Q: What does LDA (VWN) give for MoRh<sub>2</sub>Zn (space group No. 123)?
A: The theoretical band gap is 0.0 eV.